PBEsol+D3 predicts that CdZnTe2 in P3m1 (+0.75% equibiaxial strain in (0001)) (remark: without LO-TO splitting) has a highest optical phonon frequency at Γ of 192 cm-1.
SevenNet-0+D3(BJ) (machine-learned potential) gives Ba3HfZr2O9 in P4/mmm (remark: without LO-TO splitting) a highest optical phonon frequency at Γ of 735 cm-1.
PET-OMat-S (machine-learned potential) predicts that hcp Ag (remark: without LO-TO splitting) has a highest optical phonon frequency at Γ of 158 cm-1.
PBEsol predicts that YScGaN3 in I4mm (on the lattice of YScInN3) (remark: without LO-TO splitting) has a highest optical phonon frequency at Γ of 584 cm-1.